When 2 B_Mg + 2 N_O in 16-formula-unit rock-salt MgO (lowest arrangement found, stress-free, space group Cc) is calculated with DFT (PBEsol) (remark: not checked against measurements; the rock-salt cell is probably only metastable), the lowest Γ-point optical phonon frequency (32-atom cell, no LO-TO splitting) is 176 cm⁻¹ and the frequency of the highest zone-center optical mode (32 atoms per cell, no LO/TO splitting) is 1235 cm⁻¹.
When atomic sulfur on Mo(100) (1.3 S/nm², most stable site) is calculated with rev-vdW-DF2, the Δr_max (host atoms) is 0.32 Å and the host-lattice distortion energy E_dist is 0.28 eV.
When an O atom (bonded to 1 In and 2 Zn; to 2 In and 2 Zn without the defect; 2.96 Å from the defect) at an O vacancy holding two H (charge 0; as two H on metals; the missing O was bonded to 4 In; nearest metals In at 2.1 Å, In at 2.3 Å, In at 2.4 Å, In at 2.8 Å and Zn at 3.7 Å) in amorphous oxide of In and Zn in the atomic ratio 2:1 is calculated with r2SCAN meta-GGA (remark: not checked against measurements; a learned potential made the glass; with the core hole its sign may differ), the ΔE_B(O 1s, initial state) with respect to the pristine-film O average is -0.08 eV and the initial-state O 1s core-level shift (CLS) from the same atom's binding energy in the pristine structure is -0.31 eV.
When the aqueous-phase Si–O bond-breaking reaction between HF and Si(OH)3-OH (1 M etchant, 6 more waters treated explicitly, associative channel) is calculated with ωB97M-V/C-PCM//B3LYP-D4 (remark: this method missed its lab check), the effective activation Gibbs energy at 25 °C (maximum rise above the lowest preceding minimum, reactants included) is 62.9 kJ/mol and the common logarithm of the transition-state theory (TST) rate per bond per second in 1 molar etchant at 25 °C is 1.8.
We ran harmonic transition-state theory on rev-vdW-DF2 on the surface reaction HCOOH_ads → CHOH_ads + O_ads on Ru(0001) with 5.9 × 10¹⁴ cm⁻² of preadsorbed CH3 (periodic surface cell of 1.02 square nanometres) (remark: this method missed its lab check on clean surfaces' barriers; an adsorbed state may be short-lived) and found that its log10 of the reverse reaction rate per site in s⁻¹ at unit coverages and 300 °C is 3.6.
We ran r²SCAN on HSE06 geometries on Pd_Ga in hexagonal GaN (charge 0, spin 3/2, about C3v symmetry, nucleus: Ga with 4 N at 1.93 to 1.95 Å, 3.21 Å from the atom with the most spin, mean of 6 alike) (remark: the isotropic part lacks core polarization; in a test radical the isotropic part was over 25% off the all-electron value) and found that its ⁶⁹Ga isotropic hyperfine coupling is -9.89 MHz and its ⁶⁹Ga anisotropic hyperfine parameter b (A∥ = a + 2b) is -0.71 MHz.
When the reaction O-As(NMe2)2* + H2O → O-As(NMe2)(OH)* + HNMe2 (co-reactant's ligand exchange; following O-H* + As(NMe2)3 → O-As(NMe2)2* + HNMe2; the grafted As is bonded to one O of the surface) on (101)-oriented alpha-cristobalite SiO2 with a silanol number of 4.9 OH/nm2 (all single silanols) (computational cell spanning 1.63 nm^2) is calculated with r²SCAN+rVV10 (remark: not checked against measurements; includes a rearrangement after desorption), the energy change on desorption of the product molecule (adsorbed → gas) is -0.10 eV.
We ran ωB97X-D3(BJ) on the reactant adduct in the vapor-phase protolysis step Mo(NH2)3Cl + NH3 → Mo(NH2)4 + HCl (on the triplet surface) and found that its d(H–Cl) for the bond formed by the reaction is 3.04 Å and its Mayer bond order (MBO) of the H–Cl bond created during the reaction is 0.00.
We ran r2SCAN meta-GGA on Au on Si's site next to interstitial Li in diamond cubic Si (space group Fd-3m) (in its lowest form at each charge) (remark: the spin is unsure) and found that its min eig(P_ij), elastic dipole tensor, q = +1, E_F − E_VBM = 0 (positive for expansion) is 5.6 eV, its elastic dipole tensor, middle principal component, q = +1, E_F at VBM, positive if the defect expands the lattice is 5.6 eV and its largest principal value of the elastic dipole tensor in charge state +1 with the Fermi level at the VBM (positive for lattice expansion) is 6.2 eV.
When the reaction Si-O + CH3OH → Si-OCH3 + H-O of one molecule with one Si-O bond in HfSiO4 in the amorphous state (one bond selected for low E_TS, r = 1.6 Å, CN(attacked Si) = 4 O, CN(leaving O) = 2 Si, θ(Si–O–Si) = 130°) is calculated with PBE0-D3(BJ) on r²SCAN+rVV10 geometries (remark: a learned potential made the glass), the calculated electronic gap of the cell at k = 0 before the gas molecule enters is 6.72 eV.
We ran LAK on r²SCAN geometries on an O atom (bonded to 4 In; 2.54 Å from the defect) at an O vacancy (charge 0; the missing O was bonded to 4 In; nearest metals In at 1.7 Å, In at 2.0 Å, In at 2.5 Å, In at 2.9 Å and Zn at 3.7 Å) in amorphous oxide with a metal composition of In:Ga:Zn = 10:1:1 (remark: such values missed their lab check; a learned potential made the glass; the sign means little, as η is near 1) and found that its nuclear quadrupole coupling constant C_Q of ¹⁷O is -1.62 MHz.
When an ordered monolayer of the phosphonic acid C8H19O3P (R-PO(OH)2 → RPO3H* + ½ H2, R = octyl) on bare WC(0001), ending in W (molecules packed at 3.9 per nm², 2 to a cell) is calculated with BEEF-vdW on rev-vdW-DF2 geometries (remark: this kind of calculation missed its lab check; such changes were mostly too negative), the ΔWF upon coating is -2.60 eV.
We ran ωB97X-D3(BJ) on the reactant complex of the gas-phase protolysis RuCl4 + (CH3)2NNH2 → Ru(CH3N(CH3)NH)Cl3 + HCl (singlet) and found that its length of the Ru–Cl bond that is cleaved in the reaction is 2.19 Å, its Mayer bond order of the Ru–Cl bond broken in the reaction is 1.03, its length of the H–N bond that is cleaved in the reaction is 1.02 Å, its Mayer bond order of the H–N bond broken in the reaction is 0.98, its d(Ru–N) for the bond formed by the reaction is 2.23 Å and its Mayer bond order (MBO) of the Ru–N bond created during the reaction is 0.46.
When a C atom (in C6H16NSi; bonded to H, N and 2 C; C-N 1.52 Å, C-C 1.53 Å) of reacted SiH3(NiPr2) (split into C6H16NSi (on Ga and O) and H (on Ga)) on bare β-Ga2O3(010) (coverage 0.73 per nm²) is calculated with r²SCAN on r²SCAN+rVV10 geometries (remark: the surface is metastable, as it has a lower form; other products may be lower), the ground-state QTAIM charge of C is 0.30 e, the Bader charge on C in the core-hole state, including the charge of the hole is -0.76 e and the Bader electrons gained by the adsorbate upon core-hole creation (overestimates the charge transfer) is 0.18.
We ran DD-PBE0 on H at an interstitial site in amorphous In-Ga-Sn oxide (In:Ga:Sn = 4:1:1 at. ratio) (averaged across samples, E_F at the CBM, relative to half the H2 energy) (remark: a learned potential made the glass; the activation energy is too high, to judge by measurements on In-Ga-Zn oxides) and found that its E_form,min + E_mig (long-range), charge +1 is 0.17 eV.
We ran HSE06 (partly with r²SCAN force constants) + T-matrix and Boltzmann transport on Cl_C in 4H-SiC (space group #186) (polytype 4H, site C_h, q = -1, N_def = 1E20 cm^-3, carrier scattering excluded, direction-averaged) (remark: the same calculation in r2SCAN missed its lab check on dopants that give free carriers; the defect's scattering is probably a little low; from a small supercell, whose images affect the defect strongly) and found that its LTC at 300 K with the defect modelled solely by changes in interatomic force constants is 256 W/m·K.
We ran DD-r²SCAN on the V_Ge–V_Ge pair in zinc-blende SiGe (ordered compound, not a random alloy, M_tot(q = 0) = 0 μB, M_tot(q = -1) = 1 μB) (remark: the same atoms are lower as another defect; the spin is unsure; may be a broken-symmetry spin state) and found that its mass-weighted structural difference ΔQ = (Σ m_i ΔR_i²)^½ between charge states 0 and -1 is 2.39 amu^½ Å and its peak atomic displacement for the 0/-1 charge-state pair is 0.30 Å.
When the elementary step BH2OC(CH3)(CHC(CH3)(O))(ads) → acac(ads) + BH2(ads) on the Ir(100) surface (acac: acetylacetonate) is calculated with harmonic transition-state theory on RPBE//rev-vdW-DF2 (remark: the barrier may be far too high, as the path may not begin at the reactant's lowest pose; a reactant or product has no intact minimum; further bonds break past the saddle), the log10 of the reaction probability per gas-surface collision at 300 °C is -12.0.
We ran RPBE on r²SCAN geometries on Nb_Mo in AlMo3 (space group #223) (rich limits from the elemental reference phases or the onset of spontaneous vacancy formation, neglecting secondary compound phases) (remark: not checked against measurements) and found that its Nb impurity formation energy in the Mo-rich limit, referenced to bulk Nb is -0.15 eV and its Nb impurity formation energy in the Al-rich limit, referenced to bulk Nb is -0.46 eV.
When Al on Hf's site next to Y on Hf's site in monoclinic HfO2 (space group P21/c) (charge -1, spin 1/2, about C1 symmetry, nucleus: O with 3 Hf at 2.10 to 2.15 Å and 1 O at 2.17 Å, 2.17 Å from the atom with the most spin) is calculated with HSE06 hybrid DFT (remark: this charge is never the stable one), the l = 1 component of the spin population in the atom's PAW sphere is 0.370 electrons.
We ran ωB97M-V/C-PCM//B3LYP-D4 on the reaction of the HF2⁻ anion with ScCl2(H2O)–NHSc(OH)2(H2O) (model compound for ScN) that cleaves the Sc–N linkage in water (plus 3 explicit H2O, etchant conc. 1 M, route beginning with attachment of the incoming group to the metal) (remark: this method missed its lab check; includes the metal's uptake of water; the metal may hold too few waters; forms with a further bridge, which can be much lower, were left out) and found that its Gibbs free energy of the reactant complex relative to the separated reactants at 25 °C is -136.3 kJ/mol, its ΔG_TS1 relative to the sum of the isolated reactants (Sc–F bond making, T = 25 °C) is -101.6 kJ/mol, its relative Gibbs energy of intermediate 1 (bond intact, new group other than H2O on the metal center, 25 °C, separated reactants = 0) is -188.9 kJ/mol, its Gibbs energy at 25 °C of the second transition state, where the scandium–fluorine bond forms, referenced to infinitely separated reactants is -134.9 kJ/mol, its Gibbs energy of the 2nd intermediate with respect to the infinitely separated reactants at 25 °C (bond retained, new group other than water coordinated to the metal) is -209.3 kJ/mol and its G(product complex) − G(separated reactants) at 25 °C is -280.1 kJ/mol.
We ran HISS on an N vacancy near the interface of SiO2 on the polar faces of Al0.25Ga0.75N (3.9 Å into the Al0.25Ga0.75N from interface 1, the metal face, (0001), of Al0.25Ga0.75N against SiO2, total charge +1, reaction: the N vacancy + H2 → 2 H on its cations) (remark: one path at one site in one model; the H2 is bound to the site; an end point may not be fully relaxed; more than one step, with one saddle converged; the path dips below its end; not checked against measurements) and found that its reverse barrier is 1.87 eV.
We ran BEEF-vdW on rescaled rev-vdW-DF2 geometries on outward diffusion of F at the Al-terminated NiAl(100) surface (the most weakly bound atom of an adsorbed layer of 4.5 F atoms/nm² (3 per cell), with the others left on the surface, from its most stable site 2.15 to 4.3 Å deep to that up to 2.15 Å deep) (remark: not checked against measurements) and found that its zero-point-exclusive overall barrier height is 0.14 eV.
We ran rev-vdW-DF2 with HSE06 band edges on Ar_i in c-BN (Δμ_i = 0 for all elements, relative to the elemental phases) (remark: a lower state may be missing; not checked against measurements) and found that its formation energy ΔE_f with the Fermi level at the center of the bandgap is 24.01 eV and its energetically most favorable charge state, Fermi level halfway between VBM and CBM is 1 e.
When F on O's site next to N on O's site in anatase TiO2 (space group I41/amd) (charge +1, spin 1/2, about Cs symmetry, nucleus: O with 3 Ti at 1.81 to 2.06 Å, 2.55 Å from the atom with the most spin) is calculated with HSE06 hybrid DFT (remark: this charge is never the stable one), the isotropic part of the ¹⁷O hyperfine tensor is -1.48 MHz, the axial component of the ¹⁷O hyperfine tensor, (A∥ − A_iso)/2 is -1.56 MHz, the electric quadrupole interaction constant eQV_zz/h of O-17 is 1.09 MHz, the EFG asymmetry (V_xx − V_yy)/V_zz is 0.67, the spin-up minus spin-down electron count in the atom's Voronoi cell is 0.011 electrons and the l = 1 component of the spin population in the atom's PAW sphere is 0.010 electrons.
We ran ωB97M-V/SMD//B3LYP-D4 with no outer waters and a literature proton hydration energy on the aqueous equilibrium [Zn(C10H12N2O8)]²⁻ + H2O ⇌ [Zn(C10H12N2O8)(OH)]³⁻ + H⁺ (ligand, in any protonation state: ethylenediaminetetraacetate) (remark: this method missed its lab check; the method's mean absolute error on like measurements is 4.1 log units) and found that its acid dissociation constant (pKa) at 25 °C is 18.3 and its standard reaction Gibbs energy at 25 °C is 104.7 kJ/mol.
We ran ωB97M-V/SMD//B3LYP-D4 on aqueous hydrolysis of the B-N bond in the boron nitride cluster model B(NH2)2-NHB(NH2)2 (microsolvated by 3 additional waters, in pure water, associative channel, not the lowest located) (remark: this method missed its lab check) and found that its effective activation Gibbs energy at 25 °C (maximum rise above the lowest preceding minimum, reactants included) is 101.6 kJ/mol.
We ran HISS on an O vacancy near the interface of Al-doped HfO2/SiO2 on Si(001) (0.8 Å into the amorphous SiO2 from interface 2, the first interface of SiO2 with HfO2, total charge 0, reaction: Si-Si + H2 → Si-H + H-Si) (remark: one path at one site in one model; an end point may not be fully relaxed; may include a change elsewhere in the stack; more than one step, with one saddle converged; not checked against measurements) and found that its activation energy of the forward reaction is 2.87 eV.
We ran r2SCAN meta-GGA on an O atom (bonded to 2 Ga and 1 Zn; 2.24 Å from the defect) at interstitial H (charge -1; as H on metal; nearest metals Ga at 1.5 Å, Zn at 2.8 Å, Zn at 2.9 Å, Ga at 3.1 Å and Ga at 3.2 Å) in amorphous Ga-Zn oxide (Ga:Zn = 1:1) (remark: not checked against measurements; a learned potential made the glass; usually not the lowest form at this charge; without the cell's charged background, about 0.2 eV higher per unit of positive charge; with the core hole its sign may differ) and found that its ΔE_B(O 1s, initial state) with respect to the pristine-film O average is -0.62 eV and its initial-state O 1s core-level shift (CLS) from the same atom's binding energy in the pristine structure is -0.10 eV.
When a Zn atom (with a share of the trapped electrons; neighbours O at 1.97, 2.02 and 2.18 Å; nearest metal Zn at 2.45 Å; 1.6 Å from the defect) at an O vacancy with one H 3.9 Å away (charge -1; as H on metal; the missing O was bonded to 1 Ga and 3 Zn; the metals nearest to the vacant site are Zn at 1.5 Å, Zn at 1.6 Å, Zn at 1.8 Å, Zn at 2.0 Å and Zn at 3.3 Å) in amorphous oxide of Ga and Zn in the atomic ratio 1:2 is calculated with r²SCAN ΔSCF (remark: not checked against measurements; a learned potential made the glass; metals trap two of the electrons, and in HSE06 such forms are almost never as stable as charge +1; without the cell's charged background, about 0.2 eV higher per unit of positive charge), the Zn 2p chemical shift in binding energy, referenced to the average of all Zn sites in the defect-free film is 0.25 eV.
When Sb on Sn's site next to Zn on Sn's site in rutile SnO2 (space group P42/mnm) (charge +1, spin 1, about C1 symmetry, nucleus: Sn with 6 O at 2.03 to 2.08 Å, 4.68 Å from the atom with the most spin) is calculated with HSE06 hybrid DFT (remark: the isotropic part lacks core polarization), the isotropic component of the tin-119 hyperfine tensor is 12.7 MHz and the anisotropic ¹¹⁹Sn hyperfine coupling constant b (A∥ = a + 2b) is 0.20 MHz.
We ran binary-encounter-Bethe (BEB) theory on Hartree-Fock orbitals with an ωB97M-V threshold on gaseous CuHF (name: fluorohydridocopper) (remark: not checked against measurements) and found that its σ_ion (total, electron impact, 200 eV) is 4.24 Å².